PBEsol+D3(BJ) run on tetragonal Rb2Al3 (space group I4/mmm, tetragonal) (remark: doubtful: it includes the strain energy of another functional's geometry) finished: formation energy = 0.10 eV/atom
GGA-PBEsol run on tetragonal Sc3Pd2 (space group P4/mmm, tetragonal) finished: formation energy = -0.69 eV/atom
LDA run on Zr6RuTeSe (space group P-6) finished: formation energy = -0.72 eV/atom
r²SCAN run on TiAlCl6 (space group R-3) finished: formation energy = -1.73 eV/atom
LAK run on hexagonal TiO2 (titanium dioxide) (space group P63/mmc, hexagonal) (remark: doubtful: it includes the strain energy of another functional's geometry) finished: formation energy = -3.25 eV/atom; vs experimental value: TiO2 (phase not stated): formation enthalpy -944.7 kJ/mol (298 K)
rev-vdW-DF2 run on orthorhombic TaNb5Mo6 (space group Immm, orthorhombic) (remark: doubtful: it includes the strain energy of another functional's geometry) finished: formation energy = -0.14 eV/atom
PET-OMat-S (machine-learned potential) run on orthorhombic VCr3Al5 (space group Imm2, orthorhombic) finished: formation energy = -0.03 eV/atom
SevenNet-l3i5 (machine-learned potential) run on MnP-type rhodium monoarsenide finished: formation energy = -0.50 eV/atom
AM05 run on rhombohedral Li2CaAg2P2 (space group R-3m, rhombohedral) (remark: doubtful: it includes the strain energy of another functional's geometry) finished: formation energy = -0.62 eV/atom
GGA-PBEsol run on orthorhombic CrSi2 (chromium disilicide) (space group Fddd, orthorhombic) finished: formation energy = -0.43 eV/atom; vs experimental value: CrSi2 (P6222): formation enthalpy -23.1 kcal/mol (298 K)
LDA run on CaV2O6 (space group C2/m) (remark: doubtful: it includes the strain energy of another functional's geometry) finished: formation energy = -2.88 eV/atom; vs experimental value: formation enthalpy -2329.3 kJ/mol (single crystal, 298 K)
GGA-PBEsol run on Pt4Au (space group I4/m) finished: formation energy = 0.05 eV/atom